{"compound": "reaction Ru(cyclo[C(C(CH3)2)CHCHC(CH3)CHCH])(tmm)* → Ru(tmm)* + cyclo[C(C(CH3)2)CHCHC(CH3)CHCH]* on Ru(0001)", "system": "tmm: trimethylenemethane", "method": "harmonic transition-state theory on rev-vdW-DF2", "remark": "this method missed its lab check on barriers; an adsorbate's ring lies on the surface, and has nearly left its metal", "log10 of the forward rate coefficient in s⁻¹ at 200 °C": 4.0, "log10 of the forward rate coefficient in s⁻¹ at 300 °C": 5.4, "log10 of the forward rate coefficient in s⁻¹ at 400 °C": 6.4}